DFT results

When the reaction AlCpI2* → AlI2* + (Cp)* on Al/Rh-terminated RhAl(110) is calculated with harmonic transition-state theory on rev-vdW-DF2 (remark: this method missed its lab check on barriers; close to its periodic image, so may depend on the cell's size; the barrier may be far too high, as the path may not begin at the reactant's lowest pose; only an estimate, as no saddle converged), the log10 of the forward rate constant in s⁻¹ (200 °C) is 1.8, the log10 of the forward rate constant in s⁻¹ (300 °C) is 4.0, the log10 of the forward rate constant in s⁻¹ (400 °C) is 5.6 and the log10 of the reaction probability per collision from the gas (300 °C) is 0.0.
We ran CCSD(T)//ωB97X-D3(BJ) on gaseous NiF (name: nickel monofluoride) (remark: not checked against measurements; a ground state's spin is unsure; an electronic state is unsure) and found that its adiabatic electron affinity is 1.41 eV.
When the reaction Ni(dmap)2* → Ni(CH3N(CH3)CH2C(CH3)O)(dmap)* + H* on Si-terminated NiSi2(111) (dmap: 1-dimethylamino-2-propoxide) is calculated with r²SCAN+rVV10//rev-vdW-DF2 (remark: the same calculation in rev-vdW-DF2 missed its lab check; only an estimate, as no saddle converged), the activation barrier from the adsorbed reactant is 0.41 eV and the energy of the transition state relative to the gas-phase reactant is -1.31 eV.
When the band of the rock of SbH2 bonded to Ge (one mode per cell) at the reacting site after the step SbH3(g) → SbH2* + H* (at the two atoms of one dimer (bare Ge and bare Ge)) on H/Si(001)-(2×1) (fully covered apart from the reacting sites) (2.4 nm² cell) is calculated with r²SCAN+rVV10 (remark: not checked against measurements; this method's intensities are noisy on Si and Ge, and weak ones by twofold or more; the product may have lower forms), the infrared intensity (per cell, field normal to the surface) is 2.5 km/mol.